Compound, Space group, System, Method, Remark, Result
Si5C3Ge2, Imm2, "+3% biaxial strain in the (001) plane, other dimensions held", PBEsol, -, calculated energy gap 0.0 eV
VReS2Se2, -, free-standing 2D crystal, PBEsol+SOC, doubtful, ionisation energy 5.7 eV
cubic MgCuAl4O8, F-43m, -, SevenNet-0 (machine-learned potential), -, bulk modulus 179 GPa
orthorhombic Pt2NiCuAl4, Amm2, +4.5% [001]/[010] shear strain, PBE, -, electronic DOS in a window of about ±0.2 eV centered on the Fermi energy 0.287 states/eV per atom; strain energy Es 7.734 meV per atom; shear stress τ 3.937 GPa
Zr4SSe7, -, free-standing 2D crystal, PBE, -, electron affinity χ 5.2 eV
hexagonal WCo, P-6m2, -, SCAN, -, average volume per atom 13 A^3/atom
orthorhombic Mg3Zn5O8, Amm2, -, PBE, -, average volume per atom 13 A^3/atom
Fe3Co2Pd, Cmmm, -, PBE, -, ΔEf 0.0 eV atom⁻¹